HfZr2GeO8 (space group #115); MACE-MPA-0 (machine-learned potential); formation energy per atom -2.98 eV per atom
CdSn2ZnO4 (cadmium tin zinc oxide) (space group #44); r2SCAN+D3(BJ); formation energy per atom -1.23 eV per atom
Al5Sb3As2 (space group #119); PET-MAD-S 1.6 (machine-learned potential); formation energy per atom -0.37 eV per atom
ZrMoN2 (zirconium molybdenum nitride) (space group #187); PBEsol; formation energy per atom -1.03 eV per atom